Computed values

Zr₆Ni₇Sn₆(130) surface (space group C222) by r²SCAN → E_surf 1.89 J m⁻²
AgHfSbSe4 (space group P4122), (100) surface, slab: large by the study of adsorption in HSE06 (starting from r2SCAN's structures) → E_ads of CO (HSE06) -0.39 eV
Ni₄GaSi₇(110) surface (space group P4̄3m), nonmagnetic calculation by r²SCAN → E_surf 1.37 J m⁻²
BiMg₁₆Sb₇N₂₄(010) surface (space group Pm) by r²SCAN → E_surf 1.40 J m⁻²
TiTa₂Co₂CuInSn₂ (space group Imm2) by TASK → calculated min. direct gap minus Eg (TASK mGGA) 0.06 eV
KCuIn₂S₄ (space group I4̄2m) by r2SCAN+rVV10 → mass density 3.79 g/cm³, cohesive energy 3.57 eV/atom
Y₃MoO₆ (space group R3̄) by r2SCAN+U → bulk modulus K 159 GPa
MgHf2ZnAl8 (space group Imm2) by r²SCAN → E_f -0.26 eV/atom
Mg3Pt17Ga4 (space group I4/mmm) by r²SCAN → bulk modulus K 213 GPa
Na2BaTe2 (space group P-3m1) by HSE → calculated min. direct gap 3.23 eV, calculated electronic band gap Eg with SOC included 2.95 eV
Sr₃Ir₈PbGe₆Si₂(001) surface (space group P4mm) by r²SCAN → E_surf 0.32 J m⁻²
ScHfN₂ (space group P3̄m1) by r²SCAN → magnetic moment 0.00 Bohr magnetons per atom
Hg (space group Fm-3m) by r2SCAN+rVV10 → mass density 13.50 g/cm³, cohesive energy 0.73 eV/atom, electronic DOS g(EF) 0.338 per eV per atom [experiment: Hg (rhombohedral A10, R-3m): density 14.193 g/cm³ (234 K); Hg (solid, R-3m): cohesive energy 68 kJ/mol]
Cu₂BeGeS₄ (space group I4̄) by r²SCAN → V/N 17.1 Å³/atom
NbRhSi (space group Pnma) by r²SCAN → bulk modulus K 239 GPa
Mo₃Re₂C (space group P4₁32) by r²SCAN → shear modulus 47 GPa, E-modulus 136 GPa
Cs3RbTlAl3S8 (space group C2) by r²SCAN → E_f -1.34 eV/atom
La₃CSb(101) surface (space group Pnma) by r²SCAN → work function φ 2.78 eV
HfZr₄N₅ (space group I4/m) by r²SCAN → shear modulus 158 GPa, E-modulus 396 GPa
FeCoAs(331) surface (space group F4̄3m) by r²SCAN → E_surf 1.71 J m⁻²
Gd₇HfV₇SiO₃₂ (space group I222) by HSE (remark: the magnetic order is undecided) → largest local moment 6.90 μB, saturation magnetisation μ_0M_s 0.13 T, E(lowest non-FM order) − E(FM) -1 meV per magnetic atom
BiSb₄Te₂ (space group C2/m) by r2SCAN+D4 → V/N 32.1 Å³/atom
HfTeO₅ (space group P1̄) by r²SCAN → E_f -2.15 eV/atom
Li₅AuO₄ (space group I4̄) by r²SCAN → V/N 9.6 Å³/atom
K₂DyReO₆(100) surface (space group Fm3̄m) by r²SCAN → E_surf 0.97 J m⁻²
YMnGe (space group P4/nmm) by r²SCAN → shear modulus 63 GPa, E-modulus 152 GPa
α-GaGeTe by r2SCAN+rVV10 → shear modulus 23 GPa, E-modulus 56 GPa
IrPt(0001) surface (space group R3̄m) by r²SCAN → r2SCAN-calculated adsorption energy E_ads for H₂O -0.32 eV
Nb7In2C6 (space group R-3m) by r²SCAN → shear modulus 126 GPa, E-modulus 317 GPa
K2ThTi2O7 (space group Cmc21), (100) surface by r²SCAN → valence band maximum below the vacuum level 3.93 eV
Li5CuS3 (space group C2/c) by HSE → E_f -1.27 eV/atom
Li10PbHg5Sn4Te20 (space group I-4) by r2SCAN+rVV10 → V/N 32.4 Å³/atom